Computed values

With r2SCAN meta-GGA, we obtain for tetragonal FeAgZn6 [P4/mmm, no. 123] an elastic constant (C11) of 139 GPa, an elastic constant (C12) of 90.9 GPa, an elastic constant (C13) of 96.0 GPa, an elastic constant (C33) of 132 GPa, an elastic constant (C44) of 52.5 GPa and an elastic constant (C66) of 64.7 GPa. With r2SCAN meta-GGA, we obtain for tetragonal HfTiPd2Cu2Al2 [P-4m2, no. 115] an elastic constant (C11) of 244 GPa, an elastic constant (C12) of 89.5 GPa, an elastic constant (C13) of 146 GPa, an elastic constant (C33) of 188 GPa, an elastic constant (C44) of 77.7 GPa and an elastic constant (C66) of 21.8 GPa. With r2SCAN meta-GGA, we obtain for cubic MgTiIrGa [F-43m, no. 216] an elastic constant (C11) of 173 GPa, an elastic constant (C12) of 135 GPa and an elastic constant (C44) of 86.1 GPa. Calculations on cubic Mn2CoAl [F-43m, no. 216] with r2SCAN meta-GGA yield an elastic constant (C11) of 169 GPa, an elastic constant (C12) of 74.3 GPa and an elastic constant (C44) of 146 GPa. Calculations on orthorhombic VW3Mo2 [Cmmm, no. 65] with r2SCAN meta-GGA yield an elastic constant (C44) of 116 GPa, an elastic constant (C55) of 160 GPa and an elastic constant (C66) of 116 GPa. Calculations on monoclinic Sc6PtAs2S3 [C2/m, no. 12] with r2SCAN meta-GGA yield an elastic constant (C11) of 191 GPa, an elastic constant (C12) of 41.9 GPa, an elastic constant (C13) of 48.8 GPa, an elastic constant (C22) of 168 GPa, an elastic constant (C23) of 77.4 GPa and an elastic constant (C33) of 164 GPa. Calculations on monoclinic Y4Ni3Pt [Pm, no. 6] with r2SCAN meta-GGA yield an elastic constant (C46) of 1.2 GPa. With r2SCAN meta-GGA, we obtain for monoclinic IrPd3Sn4 [Pm, no. 6] an elastic constant (C11) of 171 GPa, an elastic constant (C12) of 127 GPa, an elastic constant (C13) of 98.8 GPa, an elastic constant (C22) of 153 GPa, an elastic constant (C23) of 95.5 GPa and an elastic constant (C33) of 138 GPa.